A nitrogen dopant on an oxygen site (site 5 of 7) in Mg₄Zn₃O₇ (R3m, no. 160) (14.3% N) was studied in r²SCAN, where its lattice constant a equals 2.990 Å, its lattice constant c equals 51.88 Å, its mean distance from the doped site to its 6 nearest neighbours equals 2.159 Å and its change in volume per atom equals 0.954 %.

A (110)-cut slab of ZrTaC (about 9 Å thick (on the ordered crystal's own axes)) was studied in GGA-PBEsol, where its lattice constant a equals 5.559 Å, its lattice constant b equals 5.961 Å, its mean distance to the nearest neighbour equals 2.153 Å and its height between the outermost atoms equals 8.185 Å.

Within r2SCAN+rVV10, SnSbAs2 (R3m) is found to have a lattice constant a of 3.952 Å and a lattice constant c of 22.62 Å.

Within r2SCAN+rVV10, a niobium dopant on a molybdenum site (next to 6 S) in WMo₃S₆Te₂ (P6̄m2, no. 187) (1 in 9) is found to have a lattice constant a of 3.263 Å, a lattice constant c of 25.64 Å, a mean distance from the doped site to its 6 nearest neighbours of 2.458 Å and a change in volume per atom of -0.162 %.

germanium phosphide (GeP) (P3̄m1, no. 164) was studied in rev-vdW-DF2, where its lattice constant a equals 3.712 Å, its lattice constant c equals 6.834 Å, its density equals 4.219 g/cm³, its mean distance to the nearest neighbour equals 2.381 Å and its mean spacing of the layers equals 6.834 Å. In experiments on GeP (tetragonal high-pressure phase (distorted NaCl), quenched, I4mm), the density is 4.9 g/cm³ (X-ray density).

An iron dopant on a nickel site (16-fold site) in UNi₅ (F4̄3m, no. 216) (1 in 20) was studied in GGA-PBEsol (remark: doubtful), where its lattice constant a equals 6.682 Å, its mean distance from the doped site to its 16 nearest neighbours equals 2.797 Å and its change in volume per atom equals 0.450 %.

Within r²SCAN, HfTiGe₂O₈ (P2, no. 3) is found to have a lattice constant a of 4.554 Å, a lattice constant b of 5.452 Å and a lattice constant c of 4.906 Å.

Sb substituting for Ca in CaRhF6 (R-3) (1 in 4) was studied in r²SCAN, where its lattice constant a equals 5.245 Å, its lattice constant c equals 14.66 Å, its mean distance from the doped site to its 6 nearest neighbours equals 2.189 Å and its change in volume per atom equals 0.116 %.

Within r²SCAN, HfTiNi₂Cu₂Ga₂ (P4̄m2, no. 115) is found to have a lattice constant a of 4.219 Å and a lattice constant c of 6.028 Å.

Within r²SCAN, Pd₅Au₂Zn₂ (C2/m, no. 12) is found to have a lattice constant a of 11.98 Å, a lattice constant b of 4.014 Å and a lattice constant c of 6.006 Å.

Within r²SCAN, a sheet of Ta2Te2Se is found to have a lattice constant a of 3.485 Å, a lattice constant b of 20.57 Å and a height between the outermost atoms of 4.360 Å.

A tungsten dopant on a bismuth site in Sc₄BiTe₂Se (P2/m, no. 10) (1 in 4) was studied in r²SCAN, where its lattice constant a equals 7.149 Å, its lattice constant b equals 4.102 Å, its lattice constant c equals 7.118 Å, its mean distance from the doped site to its 6 nearest neighbours equals 2.580 Å and its change in volume per atom equals -0.095 %.